Simulation summary

[r²SCAN] Gd6OsO12 in R-3: site-projected magnetic moment of Os = 0.91 μB
[r²SCAN] BaFe2C2 in I4/mmm: net magnetic moment μ = 0.00 μB/atom
[r²SCAN] Ti₃IrC in Imma, orthorhombic: L* (CIELAB colour) = 74, CIE a* = 3, CIE 1976 b* coordinate = 3, metric chroma C*_ab = 4
[r²SCAN] Ba2CuAlF9 in P21: formation energy relative to the convex hull = 18 meV atom⁻¹, cohesive energy of the solid = 5.08 eV per atom, calculated density = 4.91 g/cm3
[r²SCAN] Gd3Y13O24 in P1: elastic stiffness constant C44 = 66.9 GPa, elastic stiffness constant C55 = 60.6 GPa, elastic stiffness constant C66 = 60.5 GPa, elastic stiffness constant C14 = 0.0 GPa, elastic stiffness constant C15 = 0.0 GPa, elastic stiffness constant C16 = 0.0 GPa
[r²SCAN] La₂RuRh₃Si₄ in P-4m2, tetragonal (remark: metallic, and in good metals electrons carry most of the heat): Pugh's ratio B/G = 1.52, longitudinal sound velocity v_L = 5.78 km s⁻¹, transverse sound velocity = 3.42 km s⁻¹, mean sound velocity v_m = 3.79 km s⁻¹, Debye characteristic temperature = 433 K, κ_min = 1.0 W/(m K)
[r²SCAN] La₂Zr₃Zn₂ in R3m, rhombohedral: elastic stiffness constant C11 = 123 GPa, elastic stiffness constant C12 = 52.5 GPa, elastic stiffness constant C13 = 32.3 GPa, elastic stiffness constant C33 = 97.4 GPa, elastic stiffness constant C44 = 27.3 GPa, elastic stiffness constant C14 = 8.7 GPa
[r²SCAN] Y₂RhSi₃ in Fmmm, orthorhombic: shear modulus = 71.1 GPa, elastic modulus = 176 GPa, Poisson's ratio ν = 0.24, calculated density = 5.24 g/cm3, incompressibility K = 108 GPa, universal elastic anisotropy (A_U) = 0.44